Computed values

At the PBEsol level, intermetallic RhCu [P$\bar{6}$m2] ((0001)-plane biaxial strain: -1%) (remark: doubtful) shows a net magnetization of 0.0 μB/atom. According to PBE, hexagonal BaVSe3 [P63/mmc] (+3% biaxial strain in the (0001) plane, other dimensions held) has a net magnetization of 0.2 μB/atom.